Computed values

[HSE06+D3] In2SbAs (I-42d): magnetization M = 0.00 Bohr magnetons per atom
[r2SCAN] triclinic Ta2As4O11 (P-1, No. 2): magnetization M = 0.00 Bohr magnetons per atom
[G0W0@r2SCAN] cubic V3Zn (Pm-3n, No. 223), start: r²SCAN: τe at 2 eV (G₀W₀) = 4.3 fs, electron λ_inel (2 eV, G₀W₀) = 0.9 nm, quasihole lifetime at 2 eV from one-shot GW = 3.0 fs, hole λ_inel (2 eV, G₀W₀) = 0.5 nm, electron λ_inel (5 eV, G₀W₀) = 0.4 nm
[AMSET without the carriers' screening of phonons (r2SCAN's bands fitted to HSE06's, with spin-orbit coupling)] tetragonal Ga4GeSb2Te (I-42m, No. 121): Seebeck coefficient calculated with AMSET at 600 K and a hole concentration of 10¹⁹ cm⁻³ = 319 μV/K, polar optical phonon scattering rate of holes in the pure crystal at 600 K = 19.9 per ps, relative contribution of polar optical phonons to hole scattering in the pure crystal at 600 K = 80 %, AMSET p-type PF_best/PF_worst at 600 K and the optimal doping for the best axis = 1.1, AMSET electrical conductivity at 600 K for a hole concentration of 10¹⁹ cm⁻³ = 216 S/cm
[r2SCAN+rVV10] rhombohedral CuSbS3 (R-3, No. 148): shear modulus μ = 23 GPa, modulus of elasticity in tension = 58 GPa
[r2SCAN+rVV10] Ba7Nb4MoO20 (P3m1), (01-11) surface: surface energy γ = 0.94 J m⁻²
[DD-RSH-CAM with spin-orbit coupling] orthorhombic BiZn2O2(AsO4) (Pnma, No. 62): computed excess of the smallest direct bandgap over the fundamental bandgap at the DD-RSH-CAM level = 0.04 eV
[r2SCAN, Reuss's bound at 300 K] monoclinic Zn3Ta2O8 (C2/c, No. 15): bulk modulus in the Reuss approximation at T = 300 K from the r2SCAN meta-GGA = 128.3 GPa